Calculated properties

the insertion reaction of GaF with the H₃Si–SiH₃ σ bond was studied in MP2 (PySCF, basis: jun-cc-pV(Q+d)Z), where its singlet-triplet energy gap ΔE_ST of the attacker equals 394.34 kJ mol⁻¹. O/Ru(1 ML)/Ir(111) (ε = +8%) was studied in r²SCAN (VASP, k points: 12, layers: 4), where its energy of adsorption of oxygen at 1/4 ML surface coverage equals -3.49 eV and its differential E_ad of O (θ from 1/4 to 1/2 ML) equals -2.72 eV. Within DFT-r2SCAN, C-doped a-Ti₀.₅₀Si₀.₅₀/Si contact sample 4 (dopant on Si site 3, layer 1, coordination: 2 Ti + 3 Si) is found to have a volume expansion caused by the dopant of -19.4 Å3, an energy change remaining after removal of the dopant of 0.00023 eV and a residual volume change after dopant removal (absolute value) of 0.25 Å3. the Ru (10-11) grain boundary was studied in r²SCAN (VASP, on a learned potential's structure, cutoff ev: 450, mesh ang: 45, semicore: True), where its GB energy equals 0.581 J/m². Within the mean of r²SCAN and BEEF-vdW, oxygen on a monolayer of Co on Rh(111) is found to have an energy of adsorption of oxygen at 1/4 ML surface coverage of -2.75 eV, a perpendicular O vibrational frequency at 1/4 ML of 437 cm-1 and an energy cost of switching the first and second atomic layers with O on the surface of 0.31 eV atom⁻¹. Within r²SCAN (VASP, on a learned potential's structure, cutoff ev: 450, mesh ang: 32, semicore: True), a Σ3(111) grain boundary in W with S for its tight atom, in a 2-fold cell is found to have an energy of segregation per defect of -2.36 eV. Within r²SCAN (VASP, relaxed, k points: 6), Ga substituting for Ge in plane 5 (site 3, 1 Ge and 3 Si neighbors) at the a-Ti₀.₅₀(Si,Ge)0.50/Si₀.₅Ge₀.₅ interface, sample 13 is found to have a segregation energy E_seg from the bulk of -0.09 eV, an electron SBH shift of 0.582 eV and a volume expansion caused by the dopant of -1.55 Å3. the Sb-on-Si defect in atomic layer 3 (site 1, next to 4 Si atoms) of the Si/amorphous Mo₀.₃₃Si₀.₆₇ junction, sample 4 was studied in DFT-r2SCAN, where its volume expansion caused by the dopant equals 6.27 Å3, its energy change remaining after removal of the dopant equals 0.022 eV and its residual volume change after dopant removal (absolute value) equals 2.5 Å3. chemisorbed O on 1 ML Tc/Ir(111) was studied in HSE06 (VASP, free layers: 2, k points: 12, layers: 4), where its energy of adsorption of additional oxygen from 1/2 up to 1 monolayer coverage equals -3.06 eV. the insertion reaction of AlCl with the H₃Si–SiH₃ σ bond was studied in MP2 (Psi4, basis: jun-cc-pV(Q+d)Z), where its singlet-triplet energy gap ΔE_ST of the attacker equals 269.89 kJ mol⁻¹. oxygen on a monolayer of Co on Ni on Co(0001) at +2% strain was studied in RPA (GPAW, free layers: 2, k points: 12, layers: 4), where its energy of adsorption of oxygen at 1/4 ML surface coverage equals -2.61 eV and its differential E_ad of O (θ from 1/4 to 1/2 ML) equals -1.51 eV. the Se-on-Si defect in atomic layer 2 (site 1, next to 4 Si atoms) of the Si/amorphous Ti₀.₅₀Si₀.₅₀ junction, sample 19 was studied in DFT-r2SCAN, where its volume expansion caused by the dopant equals 12.1 Å3, its energy change remaining after removal of the dopant equals 0.00013 eV and its residual volume change after dopant removal (absolute value) equals 0.064 Å3. Within the mean of r²SCAN and BEEF-vdW, atomic oxygen on an Al monolayer on Mg/Al(111) (remark: a layer is far from its own lattice) is found to have an energy of adsorption of oxygen at 1/4 ML surface coverage of -4.35 eV and an energy cost of switching the first and second atomic layers with O on the surface of 0.049 eV atom⁻¹. Within DFT-r2SCAN, a Σ5(310) grain boundary in copper with one sulfur atom in interstitial position 1 and another replacing the host atom at the large-volume site is found to have an energy of segregation per defect of -1.34 eV and a volume expansion per unit boundary area of 1.95 angstrom. the insertion of GeH(NH2) into H3C-SiH3 was studied in MP2 (PySCF), where its singlet-triplet energy gap ΔE_ST of the attacker equals 190.09 kJ mol⁻¹. Ga hopping along Si²⁺-O-Si²⁺ at a thick Si(001)/SiO2 interface, model E (across 19: Si-O-Si 150°) was studied in HSE06 (CP2K, on relaxed structures, arrangements: 3, force limit: 0.02, spin orbit: False), where its defect formation energy relative to the atom in c-Si equals 2.87 eV.